{"compound": "Cu3Au-type Pd3Sn", "system": "(111) surface, Pd3Sn termination above Pd3Sn", "method": "r2SCAN", "outer atoms move out from slab middle (Pd) [Å]": -0.05, "outer atoms move out from slab middle (Sn) [Å]": -0.03}
{"compound": "CsCl-type YIr", "system": "(100) surface, half a plane of Ir termination above Y", "method": "r2SCAN", "outer atoms move out from slab middle (Ir) [Å]": -0.43}
{"compound": "Cu2 Ni1 Zn1", "space_group": "#123", "system": "(111) surface, Cu2 Ni1 Zn1 termination above Cu2 Ni1 Zn1", "method": "r2SCAN", "outer atoms move out from slab middle (Ni) [Å]": -0.12, "outer atoms move out from slab middle (Cu) [Å]": -0.02, "outer atoms move out from slab middle (Zn) [Å]": 0.08}
{"compound": "Al2TeO6", "space_group": "P42/mnm", "system": "(100) surface, ending in 3 O over Al2Te", "method": "r2SCAN", "outer atoms move out from slab middle (O) [Å]": 0.11}
{"compound": "tetraindium triselenide", "space_group": "#58", "system": "(100) surface, InSe2 termination above InSe", "method": "r2SCAN+rVV10", "outer atoms move out from slab middle (In) [Å]": -0.59}
{"compound": "Ba2 P3 Pd1", "space_group": "#14", "system": "(010) surface, P termination above PdP2", "method": "r2SCAN+rVV10", "outer atoms move out from slab middle (P) [Å]": -0.01}
{"compound": "bismuth dioxide", "space_group": "#15", "system": "(20-1) surface, half a plane of Bi termination above 2 O", "method": "r2SCAN", "outer atoms move out from slab middle (Bi) [Å]": -0.16}
{"compound": "Co2 O8 P2 Sr1", "space_group": "#2", "system": "(010) surface, O termination above Co", "method": "r2SCAN+U", "outer atoms move out from slab middle (O) [Å]": -0.10}
{"compound": "Mo1 O4 Sr2", "space_group": "#61", "system": "(100) surface, half a plane of O termination above Sr2MoO2", "method": "r2SCAN+U", "outer atoms move out from slab middle (O) [Å]": -0.26}
{"compound": "B1 Pd3", "space_group": "#182", "system": "(10-10) surface, half a plane of Pd termination above Pd2B", "method": "r2SCAN", "outer atoms move out from slab middle (Pd) [Å]": -0.18}
{"compound": "La1 Ni2 Sn2", "space_group": "#129", "system": "(100) surface, La1 Ni2 Sn2 termination above La1 Ni2 Sn2", "method": "r2SCAN", "outer atoms move out from slab middle (La) [Å]": -0.17, "outer atoms move out from slab middle (Sn) [Å]": 0.19}
{"compound": "Cr1 La1 O1 S2", "space_group": "#62", "system": "(100) surface, S termination above Cr", "method": "r2SCAN", "outer atoms move out from slab middle (S) [Å]": -0.13}
{"compound": "bismuth niobate", "space_group": "#15", "system": "(111) surface, O termination above O and BiO2", "method": "r2SCAN", "outer atoms move out from slab middle (O) [Å]": 0.14}
{"compound": "Cu1 Mn2 Ti3", "space_group": "#123", "system": "(101) surface, TiMn termination above TiCu", "method": "r2SCAN", "outer atoms move out from slab middle (Ti) [Å]": -0.26, "outer atoms move out from slab middle (Mn) [Å]": 0.06}
{"compound": "Ag1 Hg2 In1 Se4", "space_group": "#121", "system": "(001) surface, half a plane of Hg termination above 2 Se", "method": "r2SCAN+rVV10", "outer atoms move out from slab middle (Hg) [Å]": -1.35}
{"compound": "P6 Sn2 Sr5", "space_group": "#55", "system": "(100) surface, half a plane of Sr termination above P", "method": "r2SCAN+rVV10", "outer atoms move out from slab middle (Sr) [Å]": -0.28}
{"compound": "post-perovskite CaRhO3", "system": "(100) surface, CaRhO3 termination above CaRhO3", "method": "r2SCAN", "outer atoms move out from slab middle (Ca) [Å]": 0.02, "outer atoms move out from slab middle (Rh) [Å]": -0.09}
{"compound": "silver phosphate", "space_group": "#15", "system": "(001) surface, half a plane of Ag termination above Ag and O", "method": "r2SCAN", "outer atoms move out from slab middle (Ag) [Å]": -0.74}
{"compound": "half-Heusler yttrium platinum antimonide", "system": "(100) surface, half a plane of Pt termination above YSb", "method": "r2SCAN", "outer atoms move out from slab middle (Pt) [Å]": -0.57}
{"compound": "Ag1 As2 In3 Se2", "space_group": "#115", "system": "(001) surface, half a plane of Ag termination above Se", "method": "r2SCAN+rVV10", "outer atoms move out from slab middle (Ag) [Å]": -1.32}
{"compound": "orthorhombic dysprosium aluminate", "system": "(001) surface, 2 O termination above O", "method": "r2SCAN", "outer atoms move out from slab middle (O) [Å]": -0.18}
{"compound": "Fe2 Zn20 Zr1", "space_group": "#227", "system": "(100) surface, half a plane of Fe2Zn2 termination above Zn", "method": "r2SCAN", "outer atoms move out from slab middle (Fe) [Å]": -0.08, "outer atoms move out from slab middle (Zn) [Å]": -0.42}
{"compound": "Ca4 Pd4 Si3", "space_group": "#15", "system": "(001) surface, Pd termination above Si", "method": "r2SCAN", "outer atoms move out from slab middle (Pd) [Å]": -1.85}
{"compound": "antifluorite rubidium selenide", "space_group": "#225", "system": "(110) surface, Rb2Se termination above Rb2Se", "method": "r2SCAN+rVV10", "outer atoms move out from slab middle (Rb) [Å]": 0.01, "outer atoms move out from slab middle (Se) [Å]": -0.16}
{"compound": "Ge3 O12 Sb4", "space_group": "#220", "system": "(100) surface, half a plane of Ge termination above 2 O", "method": "r2SCAN", "outer atoms move out from slab middle (Ge) [Å]": -0.74}
{"compound": "ferruccite (NaBF4)", "space_group": "Cmcm", "system": "(100) surface, ending in F over NaBF2", "method": "r2SCAN", "outer atoms move out from slab middle (F) [Å]": -0.06}
{"compound": "germanium disulfide", "space_group": "#122", "system": "(001) surface, half a plane of Ge termination above 2 S", "method": "r2SCAN", "outer atoms move out from slab middle (Ge) [Å]": -0.84}
{"compound": "Sr4Hf3O10", "space_group": "I4/mmm", "system": "(001) surface, ending in O over Sr", "method": "r2SCAN", "outer atoms move out from slab middle (O) [Å]": -0.02}
{"compound": "Mn1 Na2 O8 S2", "space_group": "#15", "system": "(111) surface, Na termination above O", "method": "r2SCAN+U", "outer atoms move out from slab middle (Na) [Å]": -0.18}
{"compound": "La2 Mg6 Y1", "space_group": "#191", "system": "(11-20) surface, Mg (out of 3 Mg) termination above 2 Mg (out of 3 Mg) and La2Y", "method": "r2SCAN", "outer atoms move out from slab middle (Mg) [Å]": -0.26}
{"compound": "Bi1 Mg1 O5 V1", "space_group": "#14", "system": "(10-1) surface, half a plane of O termination above half a plane of O, O, BiMg, O, V, 2 O, V, O, BiMg, O, 2 O, 2 O and O", "method": "r2SCAN", "outer atoms move out from slab middle (O) [Å]": 0.08}
{"compound": "TaW3", "space_group": "Cmcm", "system": "(110) surface, ending in TaW over 2 W", "method": "r2SCAN", "outer atoms move out from slab middle (W) [Å]": -0.19, "outer atoms move out from slab middle (Ta) [Å]": -0.10}